rev-vdW-DF2 run on the reaction Ti(CH3)2(Cp)* → Ti(CH3)2* + (Cp)* on Si/Ti-terminated Ti5Si3(0001) (remark: the saddle has no imaginary mode on a rigid slab; the program warned about an electronic state; the barrier may be far too high, as the path may not begin at the reactant's lowest pose; an earlier saddle may be higher) finished: dTS(Ti-C), breaking bond = 2.93 Å, q_Bader(ads) at the TS = -1.13 e, ZPE(TS) − ZPE(reactant state) = 0.00 eV